Computed values

Within HSE06+D3(BJ), a sheet of Ti2SbTe2 in R-3m (3 layers) is found to have a density of electronic states g(E) within roughly 0.2 eV on either side of the Fermi level of 0.429 states/eV per atom.

In substituting for Cd (site 1 of 2) in CdSbO3 in R3 (1 in 8) was studied in DFT-PBEsol, where its mean distance between the dopant and its 6 nearest neighbours equals 2.181 Å and its per-atom volume change ΔV/V_0 equals -0.039 %.

an ε1-copper germanide(100) slab in Pmmn (10.4 Å film) was studied in PET-OMat-S (machine-learned potential), where its specific surface energy equals 0.96 J m⁻².

Within DFT-PBEsol, Bi_Te (next to 1 Cd, 1 Hg and 2 Mg) in Mg2CdHgTe4 in Amm2 (1 in 16) (remark: doubtful) is found to have a total magnetization of the cell of 0.174 Bohr magnetons and a maximum local spin moment of 0.031 Bohr magnetons.